Computed values

An Au interstitial defect (Au_i) in ordered AlSb0.75As0.25 (space group P-43m) (ordered phase of the alloy) was studied in r²SCAN+rVV10 (remark: this charge state isn't settled), where its QTAIM charge of the Au atom with the defect in the +1 charge state equals -0.93 e and its QTAIM charge of the Au atom with the defect in the -1 charge state equals -1.38 e.